DFT results

[the study of adsorption in BEEF-vdW (on RPBE's structures)] (001) AgGe8IrPd20Te6 surface [Cm, no. 8], slab: large: BEEF-vdW ensemble uncertainty in the S adsorption energy = 0.14 eV